First-principles data

Ni<sub>3</sub>Pt<sub>3</sub>Fe (space group R3m) by PET-OMat-S (machine-learned potential) => modulus of rigidity (Hill average) 81.27 GPa, Hill-averaged Young's modulus 215.7 GPa, c<sub>11</sub> 348.8 GPa, c<sub>12</sub> 155.9 GPa, c<sub>13</sub> 133.3 GPa, c<sub>33</sub> 331.5 GPa
AlPtTa (space group F-43m) by PET-OMat-S (machine-learned potential) => atomic volume 18.6 Å³ per atom
6R-tantalum disulfide (space group R3m) by r²SCAN+D3(BJ) => unit-cell parameter a 3.342 Å, c-axis lattice parameter 35.76 Å [experiment: a = 3.335, c = 35.85 Å (6R)]
VNi2Al (space group Fm-3m) by r²SCAN+rVV10 => density of states within about 0.4 eV of the Fermi energy 0.917 states/eV per atom